Calculated properties

crystal, system, method, maximum pull-back force F_max(AlF) [eV/Å], AlF displacement along the outward normal at peak force [Å], polar ejection angle θ of AlF3 at the moment of escape [deg], in-plane COM kinetic energy of the outgoing AlF3 as it escapes the surface [eV], kinetic part of the AlF3 rovibrational energy at escape [eV], total kinetic energy of the slab atoms at the moment the AlF3 comes clear [eV]
"fluorinated α-Al2O3(1-102), with 8.2 terminal F and 8.2 bridging F per nm²", "recoil ejection of AlF from the surface, kick along the outward normal to the group AlF as a whole with ligands that it shared with its neighbours, which has 5 Al-O and 2 F-Al bonds to the surface and whose Al lies 3.19 Å below the highest atom, 1.22 nm² cell at 0 K, one trajectory after a recoil of 21.16 eV", r2SCAN molecular dynamics, 10.47, 0.800, 36, 0.68, 3.13, 4.42